Computed values

We ran r²SCAN on an AlMg gate electrode on amorphous ZrO$_{2}$ (remark: a learned potential made the glass; this method failed a lab check: effective work function on HfO₂) and found that its EWF is 3.579 eV.
We ran r²SCAN on a Zr$_{3}$Tl gate electrode on amorphous SiO$_{2}$ (remark: a learned potential made the glass) and found that its EWF is 3.922 eV, its vacuum WF of the gate electrode with the dielectric removed is 3.681 eV and its work of adhesion W$_{ad}$ for rigid separation is 1.231 J/m^2.
We ran r²SCAN on a crystalline Mo$_{3}$Ir gate electrode on amorphous HfO$_{2}$, interfacial oxygen 4.5 nm⁻² (remark: a learned potential made the glass; this method failed its lab check) and found that its EWF is 4.446 eV.
When a CaPd gate electrode on amorphous HfO$_{2}$ is calculated with r²SCAN (remark: a learned potential made the glass; this method failed a lab check: effective work function on HfO₂), the EWF is 3.325 eV.
We ran r²SCAN on largely disordered IrZr on amorphous HfO2 with 2 O/nm² between them (remark: a learned potential made the glass; this method failed its lab check) and found that its EWF is 3.985 eV.
We ran r²SCAN on crystalline HfN on amorphous Al2O3 (remark: a learned potential made the glass; this method failed its lab check) and found that its EWF is 5.396 eV.
We ran r²SCAN on a crystalline NbW gate electrode on amorphous HfO$_{2}$, interfacial oxygen 2 nm⁻² (remark: a learned potential made the glass; this method failed its lab check) and found that its EWF is 4.004 eV.
We ran r²SCAN on a crystalline Mo$_{3}$AlN$_{4}$ gate electrode on amorphous HfSiO$_{4}$ (remark: a learned potential made the glass; this method failed its lab check) and found that its EWF is 3.931 eV.
When a crystalline Cu$_{3}$Ru gate electrode on amorphous Al$_{2}$O$_{3}$, interfacial oxygen 4.5 nm⁻² is calculated with r²SCAN (remark: a learned potential made the glass; this method failed its lab check), the EWF is 5.693 eV.
We ran r²SCAN on a crystalline Ti$_{3}$MoN$_{4}$ gate electrode on amorphous Al$_{2}$O$_{3}$, interfacial oxygen 7 nm⁻² (remark: a learned potential made the glass; this method failed its lab check) and found that its EWF is 5.872 eV.
When a crystalline Ru gate electrode on amorphous Al$_{2}$O$_{3}$ is calculated with r²SCAN (remark: a learned potential made the glass; this method failed its lab check), the EWF is 4.769 eV.
We ran r²SCAN on a crystalline W$_{3}$TaN$_{4}$ gate electrode on amorphous Al$_{2}$O$_{3}$, interfacial oxygen 2 nm⁻² (remark: a learned potential made the glass; this method failed its lab check) and found that its EWF is 5.320 eV.
We ran r²SCAN on a crystalline MoTiN$_{2}$ gate electrode on amorphous ZrO$_{2}$ (remark: a learned potential made the glass; this method failed its lab check) and found that its EWF is 3.836 eV.
We ran r²SCAN on largely disordered MgNi on amorphous ZrO2 with 2 O/nm² between them (remark: a learned potential made the glass; this method failed its lab check) and found that its EWF is 3.657 eV.
We ran r²SCAN on a crystalline Ti$_{3}$Rh gate electrode on amorphous HfO$_{2}$, interfacial oxygen 7 nm⁻² (remark: a learned potential made the glass; this method failed its lab check) and found that its EWF is 3.823 eV.
When a crystalline Au gate electrode on amorphous HfO$_{2}$ is calculated with r²SCAN (remark: a learned potential made the glass; this method failed its lab check), the EWF is 5.140 eV.
We ran r²SCAN on a largely disordered LaMo gate electrode on amorphous Al$_{2}$O$_{3}$, interfacial oxygen 7 nm⁻² (remark: a learned potential made the glass; this method failed its lab check) and found that its EWF is 2.956 eV.
We ran r²SCAN on a crystalline IrNb gate electrode on amorphous ZrO$_{2}$, interfacial oxygen 7 nm⁻² (remark: a learned potential made the glass; this method failed its lab check) and found that its EWF is 4.465 eV.
When a crystalline Ni gate electrode on amorphous ZrO$_{2}$ is calculated with r²SCAN (remark: a learned potential made the glass; this method failed its lab check), the EWF is 4.437 eV.
When a crystalline Nb$_{3}$Hf gate electrode on amorphous ZrO$_{2}$, interfacial oxygen 7 nm⁻² is calculated with r²SCAN (remark: a learned potential made the glass; this method failed its lab check), the EWF is 3.739 eV.
When NiW on amorphous HfO2 is calculated with r²SCAN (remark: a learned potential made the glass; this method failed a lab check: effective work function on HfO₂), the EWF is 4.103 eV.
When a largely disordered Cd$_{3}$Pt gate electrode on amorphous ZrO$_{2}$ is calculated with r²SCAN (remark: a learned potential made the glass; this method failed its lab check), the EWF is 3.942 eV.
We ran r²SCAN on a crystalline V$_{3}$NbC$_{4}$ gate electrode on amorphous HfO$_{2}$, interfacial oxygen 7 nm⁻² (remark: a learned potential made the glass; this method failed its lab check) and found that its EWF is 4.566 eV.
We ran r²SCAN on IrTa on amorphous SiO2 (remark: a learned potential made the glass) and found that its EWF is 4.232 eV and its vacuum WF of the gate electrode with the dielectric removed is 4.195 eV.